DFT results

SnCuS2 (space group Pmna) | PET-OMAD-S (machine-learned potential) | cell volume per atom: 19 Å3/atom
CaAu2AgZn2 (space group P-3m1), biaxially strained by -2% in the (0001) plane | PBEsol | cell volume per atom: 18 Å3/atom
Cd3HgZn2TeSe5 (space group Cm) | LDA | cell volume per atom: 27 Å3/atom
K2SrPb2Se4 (space group C2/m) | SevenNet-l3i5 (machine-learned potential) | cell volume per atom: 35 Å3/atom